At the PBEsol on r2SCAN geometries level, interstitial N (in the electrode's outer plane that the polarization points towards; nearest its centre are N at 0.0 Å, W at 1.9 Å and W at 2.0 Å) in a stack of W(001)/orthorhombic Hf0.5Zr0.5O2/W(001) stack with 6.0 extra O atoms per nm² (remark: atoms' shifts narrowly missed their lab check; one small model of the interface; the stack has a lower, rebuilt form; atoms move off their sites) shows a defect-induced initial-state W 4f core-level shift for one atom 1.9 Å from the defect center of 0.32 eV, a defect-induced initial-state W 4f core-level shift for one atom 2.0 Å from the defect center of 0.01 eV, a defect-induced ΔEB(W 4f) (initial state, averaged over 2 atoms 2.2 Å from the defect center) of 0.27 eV, a defect-induced initial-state O 1s core-level shift for one atom 2.7 Å from the defect center of -0.09 eV, a defect-induced initial-state O 1s core-level shift for one atom 3.0 Å from the defect center of 0.09 eV and a defect-induced initial-state Zr 3d core-level shift for one atom 3.1 Å from the defect center of -0.03 eV.